Computed values

r2SCAN gives a (10$\bar{2}$)-oriented surface of AgNi(SO$_{4}$)$_{2}$ [P$\bar{1}$, No. 2] (O termination above O, from the bulk band edges) an EA of 7.51 eV.

r²SCAN with HSE06 band edges predicts that the point defect v$_{As}$ in Be$_{2}$Ge$_{2}$As$_{3}$P [C2, No. 5] (site 2a at 0 0.77 0, in the growth that favours it most) has a formation energy ΔE$_{f}$ with the Fermi level at the center of the bandgap of 2.08 eV.

r2SCAN predicts that the (101) surface of NiIrO4 [I41md] (ending in half a plane of Ni over O) has a work function of 5.64 eV.

r²SCAN+U gives a (001)-oriented surface of Ca$_{3}$Mn$_{2}$O$_{6}$ [I4/mmm, No. 139] (O termination above Ca, from the bulk band edges) a VBM depth below vacuum of 4.61 eV.